Simulation summary

Formula & Symmetry & Case & Functional & Result \\
\hline
MoGaO3 & No. 161 & - & r2SCAN+U & formation energy from the elements -1.99 eV/atom \\
V3SmLa2O12 & No. 141 & - & a learned potential, at 300 K with vibrations, on a structure that the potential relaxed and DFT didn't & V(300 K) from an ML potential including phonons 14.77 A^3/atom \\
VLiK2Se4 & No. 70 & - & DFT-PBE & mass density 3.13 g/cm^3; cohesive energy 3.47 eV/atom \\
TlThF5 & Cmcm & - & DFT-r2SCAN & magnetization M 0.00 μ_B/atom \\
PtMgSi & No. 62 & - & DFT-r2SCAN & mass density 8.58 g/cm^3; energy relative to competing phases 5 meV atom⁻¹; cohesive energy 4.79 eV/atom; electronic DOS g(EF) 0.28 per eV per atom \\
Fe5CeP3 & No. 63 & - & DFT-PBE & mass density 7.14 g/cm^3; cohesive energy 5.08 eV/atom; electronic DOS g(EF) 0.86 per eV per atom \\
GdCl2 (gadolinium(II) chloride) & No. 160 & - & r2SCAN+rVV10 & area-normalized exfoliation energy 13.0 meV Å⁻²; exfoliation energy E_exf (dispersion term omitted) 2.0 meV Å⁻² \\
VSb & Cmcm & - & DFT-PBEsol & formation energy from the elements -0.05 eV/atom \\
BaTlNaO3 & No. 15 & - & r2SCAN+rVV10 & mass density 7.13 g/cm^3; energy relative to competing phases 1 meV atom⁻¹; cohesive energy 4.16 eV/atom \\
MnCrF5 & C2/c & - & DFT-r2SCAN & theoretical min. direct gap 2.10 eV \\
Li2MgZrO4 & I-4m2 & - & DFT-r2SCAN & theoretical band-gap energy 3.67 eV \\
VOF (vanadium(III) oxyfluoride) & No. 14 & - & DFT-PBE & atomic volume 11.0 A^3/atom \\
NaCuF3 (sodium trifluorocuprate) & No. 62 & - & DFT-r2SCAN & theoretical band-gap energy 1.38 eV \\
Li2Fe3O8As & No. 44 & - & r2SCAN+U & largest local moment 3.79 μ_B; spontaneous magnetization 0.41 T; energy change from FM to the most stable non-FM ordering -245 meV per magnetic atom \\
ScCr2 & I4122 & - & DFT-r2SCAN & incompressibility 69 GPa \\
AuRbSi4As4 & No. 10 & - & r2SCAN+rVV10 & incompressibility 34 GPa \\
Cd2Na2O3 & No. 216 & - & r2SCAN+U & magnetization M 0.00 μ_B/atom \\
PdCoK2F6 & No. 83 & - & r2SCAN+U & atomic volume 14.4 A^3/atom \\
BiSb (bismuth antimonide) & No. 160 & - & r2SCAN+D4 & theoretical band-gap energy 0.00 eV \\
BeCN2 & P21/c & - & DFT-r2SCAN & mass density 2.70 g/cm^3; energy relative to competing phases -80 meV atom⁻¹; cohesive energy 5.84 eV/atom \\
EuBa2O3 & No. 166 & - & the free ion's multiplets & μ_eff (free f ion, 300 K) 7.9 μ_B \\
AgAl5S8 & C2/m & - & DFT-r2SCAN & theoretical band-gap energy 0.00 eV \\
Ni4H & No. 215 & - & DFT-r2SCAN & largest local moment 0.61 μ_B; spontaneous magnetization 0.60 T; magnitude of the spin polarization at the Fermi level 73 %; energy change from FM to the most stable non-FM ordering 41.8 meV per magnetic atom \\
Rh2GeTe2 & No. 194 & - & r2SCAN+rVV10 & atomic volume 20.6 A^3/atom \\
PdWF8 & Cmcm & - & r2SCAN+U+rVV10 & magnetization M 0.00 μ_B/atom \\
Mg2OsH4 & Cmcm & - & r2SCAN+rVV10 & atomic volume 10.0 A^3/atom \\
CaHAsO4·2H2O & No. 9 & - & r2SCAN+rVV10 & magnetization M 0.00 μ_B/atom \\
PtAgAsS2 & No. 36 & - & r2SCAN+rVV10 & atomic volume 19.1 A^3/atom \\
BiYRa2O6 & No. 225 & - & DFT-r2SCAN & formation energy from the elements -2.62 eV/atom \\
NaLi2Ba3F9 & P63/mmc & compare: mixture & DFT-PBEsol & GGA-PBEsol atomic volume 13.14 A^3/atom; PBEsol formation enthalpy ΔHf at 0 K -3.443 eV/atom \\
MgCeF6 & No. 225 & - & the RPA on the volume (on PBEsol's orbitals) & RPA atomic volume 17.81 A^3/atom \\
Cd2Au4Eu & No. 139 & - & DFT-r2SCAN & theoretical band-gap energy 0.00 eV \\